Simulation summary

| compound | symmetry | system | method | calculated band gap Eg [eV] |
|---|---|---|---|---|
| Nb₂W₈Mo | C2/m | - | HSE | 0.0 |
| Cd₂BiSbO₆ | R3 | - | DD-RSH-CAM | 3.6 |
| ScCuGa2 | Cmcm | (001) surface, 9.5 Å film | r²SCAN | 0.0 |
| Ba₂RuO₂Se₂ | C2/m | - | PBEsol+DMFT | 0.6 |